Computed values

TlCa8Cr7F40 (P-1, No. 2) was studied in r2SCAN+U, where its incompressibility equals 55 GPa.

An interstitial P atom in MgBeSn2As4 (I-4, No. 82) was studied in the study of a defect (r2SCAN+rVV10, against HSE06's band edges, with one trapped carrier's self-interaction removed), where its defect formation enthalpy at mid-gap EF under the growth conditions most favourable to the defect equals 2.48 eV and its interstitial formation energy at mid-gap (elemental reference) equals 2.28 eV.

Within DFT (r2SCAN), the SrRh4As12(100) surface (Im-3, No. 204) is found to have a surface energy per unit area of 0.7 J m⁻².

MgNi3C (Pm-3m) was studied in DFT (r2SCAN), where its atomic volume equals 11 Å3/atom.

An interstitial Be atom in Mg2InSbN4 (Pmn2_1, No. 31) was studied in DFT (r2SCAN), where its V(host + one Be atom) − V(host) equals 15.3 Å³ and its ΔM_tot of the cell on adding one Be atom equals 0.00 μB.

Within DFT (r2SCAN), the (10-10) surface of Sr3Fe3TaSi2O14 (P321) is found to have an IP of 5.9 eV.

Nb6C5 (Pmmm, No. 47) was studied in DFT (r2SCAN), where its modulus of elasticity in shear equals 179 GPa and its modulus of elasticity equals 442 GPa.

TiOsCu (P6_3/mmc, No. 194) was studied in DFT (r2SCAN), where its atomic volume equals 14 Å3/atom.